Crystal  System  Theory  Remark  log10 of the gas-surface reaction rate per available site (s⁻¹) at a reactant partial pressure of 1 Torr and 100 °C  log10 of the gas-surface reaction rate per available site (s⁻¹) at a reactant partial pressure of 1 Torr and 200 °C  log10 of the gas-surface reaction rate per available site (s⁻¹) at a reactant partial pressure of 1 Torr and 300 °C  log10 of the gas-surface reaction rate per available site (s⁻¹) at a reactant partial pressure of 1 Torr and 400 °C
α-cristobalite SiO2(101) slab with 4.9 single Si–OH groups per square nanometer of surface  reaction O-GaMe2* + H → O-GaMe(CH2)* + H2 (hydrogen abstraction by a radical; following O-H* + GaMe3 → O-GaMe2* + CH4; the grafted Ga is bonded to one O and one OH of the surface), slab area 1.63 nm² per cell  transition-state theory on HSE06-D3(BJ)//r2SCAN+rVV10  not checked against measurements  1.4  2.2  2.8  3.1